Simulation summary

Ag-doped polar orthorhombic HfO₂ (Pca2₁) with Ag on 6.25% of cation sites and charge-compensating vacancies on 4.69% of O sites, stress-free, one quasi-random Hf30Ag2O61 cell, single domain, axis 1 the long one and 3 along the polarization as counted from fluorite by r2SCAN (remark: not checked against measurements) -> film piezoelectric modulus d33,f under substrate clamping, along c -1.69 pm/V
polar o-ZrO₂ (Pca21) with 12.5% Al on the cation sublattice in adjacent-site clusters and 3.12% compensating vacancies on the O sublattice, stress-free, Zr28Al4O62 cell, single domain, axis 1 the long one and 3 along the polarization as counted from fluorite by HSE06 (remark: not checked against measurements) -> film piezoelectric modulus d33,f under substrate clamping, along c -8.08 pm/V